First-principles data

[r²SCAN+rVV10] hydroxyl-covered monoclinic ZrO2(-111) with a bridging OH density of 4.5 × 10¹⁴ cm⁻², surface Zr atom (bonded to 6 O, and to S of the adsorbate; 1.8 Å below the adsorbate-free surface's top heavy atom; one of 2 alike) beside reacted H2S (split into SH (on Zr) and H (on O)), areal coverage of 0.75 per square nanometer (remark: other products may be lower): length of the shortest zirconium–oxygen bond = 2.06 Å, Zr-O bond length (max) = 2.22 Å, distance from surface Zr to the bonded S atom of the adsorbate = 2.78 Å